crystal  case  functional  remark  Si 2p3/2 BE (vs. EF, one-point calibration to experiment) [eV]  silicon 2p3/2 core-electron binding energy shift (ΔCEBE) from the same level in the substrate [eV]
CoSi2(111) without adsorbates, its outer trilayer consisting of one Co plane between two Si planes  surface Si atom (bonded to 3 Co, and to N of the adsorbate; 0.2 Å above the adsorbate-free surface's top heavy atom) beside intact adsorbed Co(CO)3(NO), coverage = 0.91/nm2  RPBE ΔSCF on r2SCAN+rVV10 geometries  its lab check passed, but had no case like this; at best metastable, as a reacted form is lower  99.40  -0.09